Simulation summary

At the PW91 level, CsLi3S2 (P-3m1) (+2% biaxial strain in the (0001) plane, other dimensions held) shows a hole effective mass (harmonic mean over directions) of 3.023 m0.
At the PBE level, TiSnSi2O8 (Pmmm, #47) shows a hole effective mass (harmonic mean over directions) of 1.839 m0.
At the PBEsol level, iridium triphosphide (Im-3, #204) (on the lattice of IrAs3) (remark: doubtful: the gap is so narrow that the bands may be inverted) shows a hole effective mass (harmonic mean over directions) of 0.059 m0.
At the PBE level, LiFeSnO4 (I-4m2, #119) (remark: doubtful) shows a hole effective mass (harmonic mean over directions) of 1.684 m0.
At the PBE+D3(BJ) level, ordered Mg0.75Zn0.25O (Pmmm, #47) (+1.12% shear strain between [001] and [100]) shows a hole effective mass (harmonic mean over directions) of 1.400 m0.
At the r2SCAN+rVV10 level, YPb2TaO6 (Amm2, #38) (+4.5% uniaxial strain along [010]) shows a hole effective mass (harmonic mean over directions) of 0.712 m0, a total energy per atom referenced to zero strain of 12.16 meV/atom and a uniaxial stress (tension positive) of 5.461 GPa.
At the PBE level, SnC3O8 (C2) shows a hole effective mass (harmonic mean over directions) of 3.095 m0.
At the rSCAN level, ordered InP0.75As0.25 (Cm, #8) (+0.5% biaxial strain in the (001) plane) shows a hole effective mass (harmonic mean over directions) of 0.163 m0, a total energy per atom referenced to zero strain of 0.441 meV/atom and a mean biaxial stress (tension positive) of 0.590 GPa.